formula & symmetry & functional & calculated min. direct gap [eV] \\
\hline
sodium hydride (NaH) & Fm-3m & PBE0@PBE & 6.531 \\